Simulation summary

Hf₂CTe₂ (I4/mmm, #139) by DFT-LDA (remark: doubtful) => N(E) within ~0.2 eV of E_F 0.255 states/eV per atom
La₃Ni₅SiO₁₄ (P3, #143) by PBE+U => cell volume per atom 12.5 Å^3/atom